{"compound": "Co/Si-terminated CoSi(100) with adsorbed OSiO", "method": "r²SCAN+rVV10//rev-vdW-DF2", "remark": "the same calculation in rev-vdW-DF2 missed its lab check; the slab's lower magnetic state isn't used", "formation energy relative to H₂O(g), SiH₄(g) and H₂(g) [eV]": -2.38}
{"compound": "peroxide defect formed by hole self-trapping (charge state +2) in low-density a-InGaZnO₄ (4.75 g/cm³)", "system": "on atoms up to a few Å from a valence-band-edge O atom initially bound to Zn at 1.92 and 1.94 Å and to In at 2.12 Å, Fermi energy at the conduction band edge, with respect to the perfect film", "method": "HISS", "remark": "a learned potential made the glass; not checked against measurements, and a related check on crystals missed; one site in one model; includes a lasting rearrangement of the glass", "defect formation energy, q = +2 [eV]": 4.22}
{"compound": "CF₃C(O)O adsorbed on the Ir (111) facet", "method": "optB88-vdW//rev-vdW-DF2", "remark": "the same calculation in rev-vdW-DF2 missed its lab check", "formation energy with H₂O(g), CH₄(g), HF(g) and H₂(g) as reference species [eV]": 3.56}
{"compound": "RhOCp adsorbed on Rh(111)", "method": "optB88-vdW//rev-vdW-DF2", "remark": "the same calculation in rev-vdW-DF2 missed its lab check", "formation energy referenced to solid Rh and gas-phase CH₄, H₂O and H₂ [eV]": 5.46}
{"compound": "MoN(CO)3 adsorbed on Mo/N-terminated β-Mo2N(001)", "method": "optB88-vdW//rev-vdW-DF2", "remark": "the same calculation in rev-vdW-DF2 missed its lab check", "ΔEf (vs. Mo(s), CH₄(g), H₂O(g), NH₃(g), H₂(g)) [eV]": 3.33}
{"compound": "SiCl adsorbed on the W (110) facet", "method": "optB88-vdW//rev-vdW-DF2", "remark": "the same calculation in rev-vdW-DF2 missed its lab check; some starts fell apart, so it may be short-lived", "formation energy relative to SiH₄(g), HCl(g) and H₂(g) [eV]": -2.49}
{"compound": "atomic Ni adsorbed on Al/Ni-terminated NiAl(110) precovered with 7.5 Al(CH3) per nm²", "system": "0.94 nm² cell", "method": "optB88-vdW//rev-vdW-DF2", "remark": "the same calculation in rev-vdW-DF2 missed its lab check on clean surfaces", "formation energy relative to the Ni bulk phase [eV]": -0.45, "adsorption energy relative to that on the clean surface (positive = destabilized) [eV]": -1.37}
{"compound": "atomic Mo adsorbed on Si-terminated hexagonal MoSi2(10-11)", "method": "r²SCAN+rVV10//rev-vdW-DF2", "remark": "the same calculation in rev-vdW-DF2 missed its lab check", "formation energy relative to the Mo bulk phase [eV]": 1.18}
{"compound": "cyclo[C(CHCH)CCCHCHCH] adsorbed on Mo(321)", "method": "r²SCAN+rVV10//rev-vdW-DF2", "remark": "the same calculation in rev-vdW-DF2 missed its lab check", "E_form using CH₄ gas and H₂ gas as references [eV]": 6.80}
{"compound": "oxygen interstitial defect in amorphous In-Ga-Zn oxide of metal composition In:Ga:Zn = 5:1:3", "system": "at a site where it rests at charge 0 as a peroxide ion, with O bonded to In at 2.15 Å, In at 2.15 Å, Ga at 2.33 Å, and O bonded to Ga at 1.91 Å, In at 2.51 Å, Fermi level at the conduction band minimum, against ½O2", "method": "HSE06 (relaxed in HSE06)", "remark": "a learned potential made the glass; not checked against measurements, and a related check on crystals missed; one site in one model", "defect formation energy, q = 0 [eV]": 0.79, "defect formation energy, q = -1 [eV]": 0.39, "defect formation energy, q = -2 [eV]": -0.65}
{"compound": "cyclo[C(C)CCHC(CC)CHCH] adsorbed on Ru(0001) precovered with 9.8 O per nm²", "system": "in-plane cell area 1.02 nm²", "method": "rev-vdW-DF2", "remark": "this method missed its lab check on clean surfaces; the layer rearranges into a higher form than its reference, and a lower one may exist", "E_form using CH₄ gas and H₂ gas as references [eV]": 13.53, "adsorption energy relative to that on the clean surface (positive = destabilized) [eV]": 3.57}
{"compound": "interstitial H near the interface of SiO₂ on Si₀.₇₅Ge₀.₂₅(110) strained to Si", "system": "8.5 Å into the Si0.75Ge0.25 from interface 2, bonded to 2 Si at charge +1, bonded to 1 Si at charge -1, Fermi level at the VBM of Si0.75Ge0.25, against H2 molecules", "method": "r²SCAN", "remark": "one site in one model; not checked against measurements", "formation energy (q = +1) [eV]": 1.26, "formation energy (q = 0) [eV]": 1.73, "formation energy (q = -1) [eV]": 1.80}
{"compound": "cyclo-CH(SiH₂)CHCHCHCH adsorption structure on NiSi(111) with Ni/Si surface termination", "method": "r²SCAN+rVV10//rev-vdW-DF2", "remark": "the same calculation in rev-vdW-DF2 missed its lab check", "formation energy relative to SiH₄(g), CH₄(g) and H₂(g) [eV]": 4.35}
{"compound": "O interstitial in an amorphous In-Zn mixed oxide (In:Zn = 1:1 by moles of metal)", "system": "at a site where it rests at charge 0 as a peroxide ion, with O bonded to Zn at 1.97 Å, In at 2.33 Å, In at 2.40 Å, and O bonded to In at 2.17 Å, Zn at 2.35 Å, In at 2.38 Å, Fermi level at the conduction band minimum, against ½O2", "method": "DD-PBE0", "remark": "a learned potential made the glass; not checked against measurements, and a related check on crystals missed; one site in one model", "defect formation energy, q = 0 [eV]": 0.83, "defect formation energy, q = -2 [eV]": -0.67}
{"compound": "O interstitial in an amorphous Ga-Zn mixed oxide (Ga:Zn = 1:5 by moles of metal)", "system": "Fermi level at the CBM, chemical potential set by ½O₂, site forming a peroxide-type O–O dimer in the 0 charge state, with Zn neighbors at 2.03 and 2.04 Å from one atom and 1.90 and 2.16 Å from the other", "method": "HISS", "remark": "a learned potential made the glass; not checked against measurements, and a related check on crystals missed; one site in one model", "defect formation energy, q = 0 [eV]": 0.85, "defect formation energy, q = -2 [eV]": -2.67}
{"compound": "SiN(C(CH₃)(NCH₃))(CH₃) surface species on nickel (111)", "method": "RPBE//rev-vdW-DF2", "remark": "the same calculation in rev-vdW-DF2 missed its lab check", "formation energy with CH₄(g), NH₃(g), SiH₄(g) and H₂(g) as reference species [eV]": 4.38}
{"compound": "Nb(N(CH₃)₂)3 surface species on the Si-terminated (101̄2) face of NbSi₂", "method": "optB88-vdW//rev-vdW-DF2", "remark": "the same calculation in rev-vdW-DF2 missed its lab check", "formation energy referenced to solid Nb and gas-phase CH₄, NH₃ and H₂ [eV]": 2.21}
{"compound": "CHC* on Al-terminated θ-CuAl₂(001) with 13.7 O* per nm² already present", "system": "in-plane cell area 1.46 nm²", "method": "RPBE//rev-vdW-DF2", "remark": "the same calculation in rev-vdW-DF2 missed its lab check on clean surfaces; the surface itself rearranges; the layer rearranges into a lower form than its reference; the layer has a lower arrangement that the search missed; may include a further rebuilding of the surface", "E_form using CH₄ gas and H₂ gas as references [eV]": 3.55, "adsorption energy relative to that on the clean surface (positive = destabilized) [eV]": -0.18}
{"compound": "F dopant at the O site of amorphous In-Ga-O with cation ratio In:Ga = 1:5", "system": "O site, originally CN = 3 with r(O–Ga) = 1.80, 1.85, 1.95 Å, EC − EF = 0, w.r.t. ½F₂ and ½O₂", "method": "HISS", "remark": "a learned potential made the glass; not checked against measurements; one site in one model", "defect formation energy, q = +1 [eV]": 0.47, "defect formation energy, q = -1 [eV]": 0.11}
{"compound": "O vacancy near the amorphous Al₂O₃/amorphous InGaZnO₄ interface", "system": "at a depth of 1.4 Å in amorphous Al₂O₃ from interface 2, 3-fold coordinated by Al, EF = E_VBM of a-InGaZnO₄, relative to molecular O₂", "method": "HISS", "remark": "one site in one model; a nearby site is lower; a lower state of another sort isn't counted; not converged with the cell's size; a lower structure may be missing; not checked against measurements", "formation energy (q = +2) [eV]": -1.32}
{"compound": "Al/Co-terminated CoAl(110) with adsorbed CH₃C(CH)CH₃", "method": "r²SCAN+rVV10//rev-vdW-DF2", "remark": "the same calculation in rev-vdW-DF2 missed its lab check; the slab's lower magnetic state isn't used", "E_form using CH₄ gas and H₂ gas as references [eV]": 2.88}
{"compound": "CH₂N(CH₂)CHC(CH₂)O adsorbed on the Cu (111) facet", "method": "RPBE//rev-vdW-DF2", "remark": "the same calculation in rev-vdW-DF2 missed its lab check", "formation energy with CH₄(g), H₂O(g), NH₃(g) and H₂(g) as reference species [eV]": 9.69}
{"compound": "Cl dopant at the O site of amorphous In-Zn-O with cation ratio In:Zn = 5:1", "system": "O site, originally CN = 3 with r(O–In) = 2.10, 2.11, 2.15 Å, EC − EF = 0, w.r.t. ½Cl₂ and ½O₂", "method": "DD-PBE0", "remark": "a learned potential made the glass; not checked against measurements; one site in one model; may include the glass's own relaxation", "defect formation energy, q = +1 [eV]": 1.20}
{"compound": "SiHN(C(CH3)(NCH3))(CH3) adsorbed on Sc/Si-terminated ScSi(010) (axes c < a < b)", "method": "r²SCAN+rVV10//rev-vdW-DF2", "remark": "the same calculation in rev-vdW-DF2 missed its lab check; the program warned about an electronic state", "formation energy with CH₄(g), NH₃(g), SiH₄(g) and H₂(g) as reference species [eV]": 2.86}
{"compound": "CH3CH adsorbed on Co(0001)", "method": "r²SCAN+rVV10//rev-vdW-DF2", "remark": "the same calculation in rev-vdW-DF2 missed its lab check", "E_form using CH₄ gas and H₂ gas as references [eV]": 1.69}
{"compound": "CH2 adsorbed on N/Ti-terminated TiN(100)", "method": "RPBE//rev-vdW-DF2", "remark": "the same calculation in rev-vdW-DF2 missed its lab check", "E_form using CH₄ gas and H₂ gas as references [eV]": 2.42}
{"compound": "interstitial O in amorphous In-Ga-Zn oxide (In:Ga:Zn = 3:2:1)", "system": "at a site where it rests at charge 0 as a peroxide ion, with O bonded to In at 2.13 Å, In at 2.27 Å, and O bonded to In at 2.23 Å, In at 2.25 Å, In at 2.34 Å, Fermi level at the conduction band minimum, against ½O2", "method": "HSE06", "remark": "a learned potential made the glass; not checked against measurements, and a related check on crystals missed; a single hole may be bound too weakly; one site in one model", "defect formation energy, q = -1 [eV]": 0.48}
{"compound": "near-interface H interstitial in GeO₂/Ge(001)", "system": "6.3 Å into the Ge from interface 1, bonded to 2 Ge at charge +1, bonded to 1 Ge at charge -1, Fermi level at the VBM of Ge, against H2 molecules", "method": "HISS", "remark": "one site in one model; not checked against measurements", "formation energy (q = +1) [eV]": 1.15, "formation energy (q = 0) [eV]": 1.98}
{"compound": "Ti(CH₃NCH₂)(ads) on the mixed Si–Ti termination of C54-TiSi₂(131) (unit cell edges a < b < c)", "method": "r²SCAN+rVV10//rev-vdW-DF2", "remark": "the same calculation in rev-vdW-DF2 missed its lab check", "formation energy referenced to solid Ti and gas-phase CH₄, NH₃ and H₂ [eV]": 0.96}
{"compound": "Ti(cyclo[CCHCHCHCH])Cp adsorbed on Si-terminated TiSi(210) (axes b < c < a)", "method": "RPBE//rev-vdW-DF2", "remark": "the same calculation in rev-vdW-DF2 missed its lab check", "energy of formation from Ti(s), CH₄(g) and H₂(g) [eV]": 12.02}
{"compound": "adsorbed CH₂C(CH₂)NH₂ on Si-terminated CoSi₂(111)", "method": "RPBE//rev-vdW-DF2", "remark": "the same calculation in rev-vdW-DF2 missed its lab check", "formation energy relative to CH₄(g), NH₃(g) and H₂(g) [eV]": 3.66}
{"compound": "fluorine interstitial defect in amorphous In-Ga-Zn oxide of metal composition In:Ga:Zn = 3:1:1", "system": "site occupied as fluoride at defect charge -1, F sitting 2.17 and 2.21 Å from two In cations and 2.18 Å from one Ga, electron chemical potential at the CBM, ½F₂ reference state", "method": "HISS", "remark": "a learned potential made the glass; not checked against measurements; one site in one model", "defect formation energy, q = -1 [eV]": -3.33}